Simulation summary

tin cobalt germanide (SnCoGe) (#216); r2SCAN; lattice constant a: 5.891 Å; density: 8.132 g/cm³; mean distance to the nearest neighbour: 2.551 Å; shortest distance between two atoms: 2.551 Å
Mn3Se4Te2 (#156), neutral vacant manganese site (site 2 of 3), relative to the pure elements, supercell of 36 atoms; r²SCAN+rVV10 (remark: doubtful: it includes the strain energy of another functional's geometry); formation energy: 4.2 eV
ScNi8Au3 intermetallic (#160), neutral vacant nickel site (site 2 of 4), supercell size: 36 atoms; HISS; density of states within about 0.4 eV of the Fermi level: 0.516 states/eV per atom
TaMo15 (Pm-3m); r²SCAN+SOC; density of states within about 0.4 eV of the Fermi level: 0.548 states/eV per atom
manganese zirconium sulfide (Mn2Zr3S8) (#12); GAM; volume: 23 Å³ per atom
zirconium indium carbide (Zr3InC) (#12); PBEsol (remark: without LO-TO splitting); highest zone-center phonon: 608 cm⁻¹
Mg4YAg (Pmma); r2SCAN; lattice constant a: 8.826 Å; lattice constant b: 4.086 Å; lattice constant c: 7.724 Å; density: 3.506 g/cm³; mean distance to the nearest neighbour: 2.838 Å; shortest distance between two atoms: 2.725 Å
KCO2H (Cmcm), (010) surface, 10.2 Å film; HSE06; distance between the film's outermost nuclei: 8.738 Å; shortest distance between two atoms: 1.107 Å